Simulation summary

Formula & Symmetry & Method & Density [g/cm³] & Energy above competing phases [meV/atom] & States at Fermi level [per eV per atom] \\
\hline
Er3 Fe4 Ge4 & Immm & r²SCAN & 8.89 & 32 & 0.54 \\